{"compound": "gaseous Ge(tBu)Cl3", "system": "name: (tert-butyl)trichlorogermane", "method": "G0W0@ωB97X-D3(BJ)//ωB97X-D3(BJ)", "vertical ionization energy from occupied level 7 (counted from the HOMO, degenerate levels as one) [eV]": 13.8, "vertical ionization energy from occupied level 8 (counted from the HOMO, degenerate levels as one) [eV]": 14.5, "vertical ionization energy from occupied level 9 (counted from the HOMO, degenerate levels as one) [eV]": 15.7, "vertical ionization energy from occupied level 10 (counted from the HOMO, degenerate levels as one) [eV]": 16.0, "vertical ionization energy from occupied level 11 (counted from the HOMO, degenerate levels as one) [eV]": 17.5, "vertical ionization energy from occupied level 12 (counted from the HOMO, degenerate levels as one) [eV]": 19.4}
{"compound": "gaseous WSF3", "system": "name: trifluorosulfidotungsten", "method": "G0W0@ωB97X-D3(BJ)//ωB97X-D3(BJ)", "remark": "not checked against measurements", "vertical ionization energy from occupied level 7 (counted from the HOMO, degenerate levels as one) [eV]": 15.9, "vertical ionization energy from occupied level 8 (counted from the HOMO, degenerate levels as one) [eV]": 16.4, "vertical ionization energy from occupied level 9 (counted from the HOMO, degenerate levels as one) [eV]": 17.0, "vertical ionization energy from occupied level 10 (counted from the HOMO, degenerate levels as one) [eV]": 17.0, "vertical ionization energy from occupied level 11 (counted from the HOMO, degenerate levels as one) [eV]": 17.8, "vertical ionization energy from occupied level 12 (counted from the HOMO, degenerate levels as one) [eV]": 21.5}
{"compound": "gaseous GaH(OMe)", "system": "name: hydrido(methoxo)gallium", "method": "G0W0@ωB97X-D3(BJ)//ωB97X-D3(BJ)", "remark": "not checked against measurements", "vertical ionization energy from occupied level 7 (counted from the HOMO, degenerate levels as one) [eV]": 15.2, "vertical ionization energy from occupied level 8 (counted from the HOMO, degenerate levels as one) [eV]": 16.2, "vertical ionization energy from occupied level 9 (counted from the HOMO, degenerate levels as one) [eV]": 21.9, "vertical ionization energy from occupied level 10 (counted from the HOMO, degenerate levels as one) [eV]": 26.5, "vertical ionization energy from occupied level 11 (counted from the HOMO, degenerate levels as one) [eV]": 30.3}
{"compound": "gaseous MoClI", "system": "name: chloroiodomolybdenum", "method": "G0W0@ωB97X-D3(BJ)//ωB97X-D3(BJ)", "remark": "not checked against measurements", "vertical ionization energy from occupied level 7 (counted from the HOMO, degenerate levels as one) [eV]": 10.8, "vertical ionization energy from occupied level 8 (counted from the HOMO, degenerate levels as one) [eV]": 10.9, "vertical ionization energy from occupied level 9 (counted from the HOMO, degenerate levels as one) [eV]": 11.2, "vertical ionization energy from occupied level 10 (counted from the HOMO, degenerate levels as one) [eV]": 11.8, "vertical ionization energy from occupied level 11 (counted from the HOMO, degenerate levels as one) [eV]": 12.4, "vertical ionization energy from occupied level 12 (counted from the HOMO, degenerate levels as one) [eV]": 12.9}
{"compound": "gaseous MoSCl2", "system": "name: dichlorosulfidomolybdenum", "method": "G0W0@ωB97X-D3(BJ)//ωB97X-D3(BJ)", "remark": "not checked against measurements", "vertical ionization energy from occupied level 7 (counted from the HOMO, degenerate levels as one) [eV]": 12.2, "vertical ionization energy from occupied level 8 (counted from the HOMO, degenerate levels as one) [eV]": 12.6, "vertical ionization energy from occupied level 9 (counted from the HOMO, degenerate levels as one) [eV]": 13.0, "vertical ionization energy from occupied level 10 (counted from the HOMO, degenerate levels as one) [eV]": 13.1, "vertical ionization energy from occupied level 11 (counted from the HOMO, degenerate levels as one) [eV]": 13.6, "vertical ionization energy from occupied level 12 (counted from the HOMO, degenerate levels as one) [eV]": 13.9}
{"compound": "gaseous BH2(SiMe3)", "system": "name: (trimethylsilyl)borane", "method": "G0W0@ωB97X-D3(BJ)//ωB97X-D3(BJ)", "vertical ionization energy from occupied level 7 (counted from the HOMO, degenerate levels as one) [eV]": 15.3, "vertical ionization energy from occupied level 8 (counted from the HOMO, degenerate levels as one) [eV]": 17.5}
{"compound": "gaseous P(NH2)(OtBu)2", "system": "name: aminobis(tert-butoxy)phosphine", "method": "G0W0@ωB97X-D3(BJ)//ωB97X-D3(BJ)", "vertical ionization energy from occupied level 7 (counted from the HOMO, degenerate levels as one) [eV]": 12.5, "vertical ionization energy from occupied level 8 (counted from the HOMO, degenerate levels as one) [eV]": 13.0, "vertical ionization energy from occupied level 9 (counted from the HOMO, degenerate levels as one) [eV]": 13.1, "vertical ionization energy from occupied level 10 (counted from the HOMO, degenerate levels as one) [eV]": 13.5, "vertical ionization energy from occupied level 11 (counted from the HOMO, degenerate levels as one) [eV]": 14.0, "vertical ionization energy from occupied level 12 (counted from the HOMO, degenerate levels as one) [eV]": 14.4}
{"compound": "gaseous La(NH2)(NMe2)2", "system": "name: amidobis(dimethylamido)lanthanum", "method": "G0W0@ωB97X-D3(BJ)//ωB97X-D3(BJ)", "remark": "not checked against measurements", "vertical ionization energy from occupied level 7 (counted from the HOMO, degenerate levels as one) [eV]": 13.4, "vertical ionization energy from occupied level 8 (counted from the HOMO, degenerate levels as one) [eV]": 14.6, "vertical ionization energy from occupied level 9 (counted from the HOMO, degenerate levels as one) [eV]": 14.8, "vertical ionization energy from occupied level 10 (counted from the HOMO, degenerate levels as one) [eV]": 14.9, "vertical ionization energy from occupied level 11 (counted from the HOMO, degenerate levels as one) [eV]": 15.2, "vertical ionization energy from occupied level 12 (counted from the HOMO, degenerate levels as one) [eV]": 19.2}
{"compound": "gaseous Ru(PF3)3", "system": "name: tris(trifluorophosphine)ruthenium", "method": "G0W0@ωB97X-D3(BJ)//ωB97X-D3(BJ)", "remark": "not checked against measurements; a ground state's spin is unsure", "vertical ionization energy from occupied level 7 (counted from the HOMO, degenerate levels as one) [eV]": 15.8, "vertical ionization energy from occupied level 8 (counted from the HOMO, degenerate levels as one) [eV]": 16.1, "vertical ionization energy from occupied level 9 (counted from the HOMO, degenerate levels as one) [eV]": 16.6, "vertical ionization energy from occupied level 10 (counted from the HOMO, degenerate levels as one) [eV]": 17.3, "vertical ionization energy from occupied level 11 (counted from the HOMO, degenerate levels as one) [eV]": 17.7, "vertical ionization energy from occupied level 12 (counted from the HOMO, degenerate levels as one) [eV]": 18.4}
{"compound": "gaseous RuCl2(CO)", "system": "name: carbonyldichlororuthenium", "method": "G0W0@ωB97X-D3(BJ)//ωB97X-D3(BJ)", "remark": "not checked against measurements", "vertical ionization energy from occupied level 7 (counted from the HOMO, degenerate levels as one) [eV]": 11.8, "vertical ionization energy from occupied level 8 (counted from the HOMO, degenerate levels as one) [eV]": 11.8, "vertical ionization energy from occupied level 9 (counted from the HOMO, degenerate levels as one) [eV]": 12.0, "vertical ionization energy from occupied level 10 (counted from the HOMO, degenerate levels as one) [eV]": 12.0, "vertical ionization energy from occupied level 11 (counted from the HOMO, degenerate levels as one) [eV]": 12.9, "vertical ionization energy from occupied level 12 (counted from the HOMO, degenerate levels as one) [eV]": 13.4}
{"compound": "gaseous C3F6", "system": "name: hexafluoropropene", "method": "G0W0@ωB97X-D3(BJ)//ωB97X-D3(BJ)", "vertical ionization energy from occupied level 7 (counted from the HOMO, degenerate levels as one) [eV]": 17.8, "vertical ionization energy from occupied level 8 (counted from the HOMO, degenerate levels as one) [eV]": 19.4, "vertical ionization energy from occupied level 9 (counted from the HOMO, degenerate levels as one) [eV]": 19.8}
{"compound": "gaseous Sn(OMe)", "system": "name: methoxotin", "method": "G0W0@ωB97X-D3(BJ)//ωB97X-D3(BJ)", "remark": "not checked against measurements", "vertical ionization energy from occupied level 7 (counted from the HOMO, degenerate levels as one) [eV]": 15.2, "vertical ionization energy from occupied level 8 (counted from the HOMO, degenerate levels as one) [eV]": 16.1, "vertical ionization energy from occupied level 9 (counted from the HOMO, degenerate levels as one) [eV]": 21.8, "vertical ionization energy from occupied level 10 (counted from the HOMO, degenerate levels as one) [eV]": 29.9}
{"compound": "gaseous Au(PMe3)", "system": "name: (trimethylphosphine)gold", "method": "G0W0@ωB97X-D3(BJ)//ωB97X-D3(BJ)", "remark": "not checked against measurements", "vertical ionization energy from occupied level 7 (counted from the HOMO, degenerate levels as one) [eV]": 12.3, "vertical ionization energy from occupied level 8 (counted from the HOMO, degenerate levels as one) [eV]": 12.6, "vertical ionization energy from occupied level 9 (counted from the HOMO, degenerate levels as one) [eV]": 14.4, "vertical ionization energy from occupied level 10 (counted from the HOMO, degenerate levels as one) [eV]": 14.8, "vertical ionization energy from occupied level 11 (counted from the HOMO, degenerate levels as one) [eV]": 15.5, "vertical ionization energy from occupied level 12 (counted from the HOMO, degenerate levels as one) [eV]": 15.9}
{"compound": "gaseous AsMe3", "system": "name: trimethylarsine", "method": "G0W0@ωB97X-D3(BJ)//ωB97X-D3(BJ)", "remark": "not checked against measurements", "vertical ionization energy from occupied level 7 (counted from the HOMO, degenerate levels as one) [eV]": 22.2, "vertical ionization energy from occupied level 8 (counted from the HOMO, degenerate levels as one) [eV]": 23.6}
{"compound": "gaseous GeMe3(NHMe)", "system": "name: trimethyl(methylamino)germane", "method": "G0W0@ωB97X-D3(BJ)//ωB97X-D3(BJ)", "vertical ionization energy from occupied level 7 (counted from the HOMO, degenerate levels as one) [eV]": 14.7, "vertical ionization energy from occupied level 8 (counted from the HOMO, degenerate levels as one) [eV]": 15.4, "vertical ionization energy from occupied level 9 (counted from the HOMO, degenerate levels as one) [eV]": 16.8}
{"compound": "gaseous IrO2F", "system": "name: fluorodioxoiridium", "method": "G0W0@ωB97X-D3(BJ)//ωB97X-D3(BJ)", "remark": "not checked against measurements", "vertical ionization energy from occupied level 7 (counted from the HOMO, degenerate levels as one) [eV]": 16.4, "vertical ionization energy from occupied level 8 (counted from the HOMO, degenerate levels as one) [eV]": 16.8, "vertical ionization energy from occupied level 9 (counted from the HOMO, degenerate levels as one) [eV]": 17.5, "vertical ionization energy from occupied level 10 (counted from the HOMO, degenerate levels as one) [eV]": 17.8, "vertical ionization energy from occupied level 11 (counted from the HOMO, degenerate levels as one) [eV]": 30.3, "vertical ionization energy from occupied level 12 (counted from the HOMO, degenerate levels as one) [eV]": 31.6}